Au2As (Immm) by HSEsol => DOS within ~0.2 eV of EF 0.270 states/eV per atom, average vF 9.787 10⁵ m/s
ScAgZnAl (No. 216) by BEEF-vdW => DOS within ~0.2 eV of EF 0.316 states/eV per atom, average vF 7.603 10⁵ m/s, direction-averaged Drude plasma frequency 5.415 eV, ρ × λ (directional average) 12.94 10⁻¹⁶ Ω m²